Calculated properties

We ran AFQMC on cohesion (with the RPA's size correction) on LiCaAs [Pnma, #62] and found that its AFQMC cohesive energy is 3.31 eV atom⁻¹ and its correlation fraction of the cohesive energy (E$_{coh}$^corr/E$_{coh}$) is 38 %.
When Fe2O(AsO4) [C2/m] is calculated with DFT (r2SCAN), the magnetic moment per atom is 0.00 μB/atom.
We ran r²SCAN+rVV10 on Rb$_{2}$NbCl$_{4}$F$_{2}$ [C2/m, #12] and found that its magnetic moment per atom is 0.00 μB/atom.
We ran DFT (r2SCAN) on NaCuF$_{4}$ [Cmc2$_{1}$, #36] and found that its ρ is 3.66 g/cm3, its energy above the convex hull of competing phases is -17 meV atom⁻¹ and its energy of cohesion is 3.57 eV atom⁻¹.
We ran r²SCAN+rVV10 on CaPt3P [P4/nmm] and found that its ρ is 12.53 g/cm3, its energy above the convex hull of competing phases is -55 meV atom⁻¹, its energy of cohesion is 5.77 eV atom⁻¹ and its DOS at the Fermi level is 0.46 per eV per atom.
When Rh2Ir3Si3 [Pbam] is calculated with DFT-PBE, the ΔE$_{f}$ is -0.60 eV atom⁻¹.
When U2Fe2Sn [P4/mbm] is calculated with DFT (r2SCAN), the maximum on-site magnetic moment is 2.03 Bohr magnetons, the μ$_{0M}$ is 0.17 T and the absolute value of the spin polarization at E$_{F}$ is 42 %.
When NaSi2O4(OH) [P1] is calculated with DFT (r2SCAN), the electronic part of the relative permittivity at the r²SCAN level is 2.21.
When GdRh$_{3}$Si$_{2}$ [P6/mmm, #191] is calculated with DFT (r2SCAN), the magnetic moment per atom is 1.18 μB/atom.
When CaFeO$_{2}$ [P-42$_{1}$m, #113] is calculated with PBEsol+U+V (U and V by linear response), the band gap calculated with PBEsol+U+V is 1.99 eV.
When Hf$_{3}$Te$_{2}$S$_{4}$ [P-3m1, #164] is calculated with r²SCAN+rVV10, the ρ is 6.82 g/cm3, the energy above the convex hull of competing phases is 37 meV atom⁻¹, the energy of cohesion is 5.65 eV atom⁻¹ and the DOS at the Fermi level is 0.18 per eV per atom.
We ran DFT (r2SCAN) on Li$_{7}$RuO$_{6}$ [R3, #146] and found that its atomic volume is 8.9 Å³ per atom.
When ReF6 [I4/m] is calculated with DFT (r2SCAN) (remark: the magnetic order is undecided), the maximum on-site magnetic moment is 0.43 Bohr magnetons, the μ$_{0M}$ is 0.10 T and the ferromagnetic stabilization energy relative to the lowest competing magnetic order is 0.0 meV per magnetic atom.
When RbSbSe2 [P21/c] is calculated with hybrid DFT (HSE06), the calculated minimum vertical gap between the valence and conduction bands is 2.15 eV.
We ran r²SCAN+rVV10 on KNaPdS$_{2}$ [Pmmn, #59] and found that its atomic volume is 21.4 Å³ per atom.
We ran r²SCANh on NaInTe$_{2}$ [I4/mcm, #140] and found that its magnetic moment per atom is 0.00 μB/atom.
We ran r²SCAN+rVV10 on K3La5As6 [R3] and found that its atomic volume is 29.0 Å³ per atom.
When Y$_{2}$ScIr [P2$_{1}$/c, #14] is calculated with DFT (r2SCAN), the calculated bandgap energy is 0.00 eV.
When LiH5TeO6 [P1] is calculated with DFT-PBE, the magnetic moment per atom is 0.00 μB/atom.
We ran HISS on Si$_{3}$As$_{2}$P [Amm2, #38] and found that its HISS-predicted energy gap is 2.28 eV and its calculated smallest vertical gap relative to the band gap E$_{g}$, both from HISS is 0.09 eV.
We ran DFT (r2SCAN) on GdIr$_{4}$Si [Cmmm, #65] and found that its maximum on-site magnetic moment is 7.02 Bohr magnetons, its μ$_{0M}$ is 0.81 T, its absolute value of the spin polarization at E$_{F}$ is 5 % and its ferromagnetic stabilization energy relative to the lowest competing magnetic order is 2 meV per magnetic atom.
We ran DFT (r2SCAN) on CoRhO$_{4}$ [Fdd2, #43] and found that its ΔE$_{f}$ is -1.02 eV atom⁻¹.
When KMnCr$_{2}$Te$_{3}$ [Pm, #6] is calculated with DFT-PBE, the ΔE$_{f}$ is -0.36 eV atom⁻¹.
We ran DFT (r2SCAN) on PdHg [P-43m] (no spin) and found that its ρ is 13.31 g/cm3, its energy of cohesion is 2.37 eV atom⁻¹ and its DOS at the Fermi level is 0.344 per eV per atom. Experiment gives PdHg (potarite, tetragonal, P4/mmm) a density of 15.09 g/cm³ (from X-ray cell).